Q: What does r2SCAN+D3(BJ)-ATM give for the neutral yttrium self-interstitial in YScN2 (C2/m, #12) (supercell size: 32 atoms, reference: pure elements) (remark: doubtful: it includes the strain energy of another functional's geometry)?
A: The defect formation energy is 7.64 eV.

Task: estimate the MACE-MPA-0 (machine-learned potential) result for a neutral selenium antisite on the tellurium site in Zn3Se2Te (P3m1, #156) (supercell size: 24 atoms, reference: pure elements).
Answer: defect formation energy -0.52 eV

Task: estimate the r²SCAN result for a neutral strontium monovacancy in Sr2AlBiO6 (I4/m, #87) (supercell size: 30 atoms, reference: pure elements).
Answer: defect formation energy 9.93 eV

Q: What does HSE06 give for a neutral sulfur monovacancy (site 1 of 3) in a sheet of Bi5SbS3Te6 (supercell size: 30 atoms, reference: pure elements) (remark: doubtful: it includes the strain energy of another functional's geometry)?
A: The defect formation energy is 1.25 eV.